Te2As2S (R-3m), ultrathin sheet, 1 monolayer by MS-PBEl → hole mass (harmonic mean over directions) 0.216 m_e
Fr2HgF2Cl2 (I4/mmm) by r2SCAN+rVV10+SOC → hole mass (harmonic mean over directions) 1.990 m_e
Re2SSe2Te (P-1) by rev-vdW-DF2 → hole mass (harmonic mean over directions) 0.817 m_e
BaSrMgH6 (P3m1) by r2SCAN → hole mass (harmonic mean over directions) 1.001 m_e, median energy of the optical transitions 6.480 eV, energy of mixing from Ba2MgH6 and Sr2MgH6 in the P-3m1 structure 11.02 meV/atom
MgAl2HfO6 (R3) by r2SCAN (remark: doubtful) → hole mass (harmonic mean over directions) 1.141 m_e
ordered Mg0.5Zn0.5Te0.375Se0.625 (P1) by mBJ → hole mass (harmonic mean over directions) 0.618 m_e
Sc3NO3 (P2_1/m) by r2SCAN → hole mass (harmonic mean over directions) 1.198 m_e
HfSSe (C2/m), ultrathin sheet, 1 monolayer by mTASK → hole mass (harmonic mean over directions) 0.239 m_e
Ag3LaGa2O6 (C2/m) by r2SCAN (remark: doubtful) → hole mass (harmonic mean over directions) 1.486 m_e
LiMgH3 (R-3) by vdW-DF-cx (remark: doubtful) → hole mass (harmonic mean over directions) 1.152 m_e
In2GaP2As (Cm) by PBEsol+D3(BJ) → hole mass (harmonic mean over directions) 0.076 m_e
MgZn3C4N8 (C2) by r2SCAN (remark: doubtful) → hole mass (harmonic mean over directions) 1.461 m_e
NaLiH2Se2 (Pnn2) by PBEsol (remark: doubtful) → hole mass (harmonic mean over directions) 0.942 m_e
Al5GaSe6 (Cm) by HSE06+D3(BJ) → hole mass (harmonic mean over directions) 0.391 m_e, shear modulus (Hill average) 21.70 GPa, Young's modulus (Hill average) 54.27 GPa, highest zone-centre vibration of the computed cell 473.6 cm⁻¹, energy of mixing from GaSe and AlSe in the R-3m structure -4.232 meV/atom, Poisson's ratio (Hill average) 0.250
SnSSe (C2/c), ultrathin sheet, 3-layer by rVV10 → hole mass (harmonic mean over directions) 2.165 m_e
CoO8Cl2 (R-3) by r2SCAN+rVV10 (remark: doubtful: differences from other cells or methods may come from unequal k-meshes, smearings or other settings) → hole mass (harmonic mean over directions) 6.728 m_e
Ga2BP3 (P3m1) by TM → hole mass (harmonic mean over directions) 0.253 m_e
WZ AlAs by LDA → hole mass (harmonic mean over directions) 0.294 m_e
Sn3O4 (P2_1/c) by LDA → hole mass (harmonic mean over directions) 1.251 m_e
ZrSn2S5Se (Cm), sheet, 1 layer by LDA → hole mass (harmonic mean over directions) 0.253 m_e
Mg2ZnCd2HgTe6 (Cm) by PBEsol → hole mass (harmonic mean over directions) 0.236 m_e, energy of mixing from Mg3Cd2HgTe6 and Zn3Cd2HgTe6 in the Cm structure 3.809 meV/atom
MgPb2S2Se (P3m1) by WC → hole mass (harmonic mean over directions) 0.211 m_e
CaAlGeO4F (C2/c) by mBJ → hole mass (harmonic mean over directions) 2.843 m_e
HfGe2SiO8 (Immm) by WC → hole mass (harmonic mean over directions) 1.573 m_e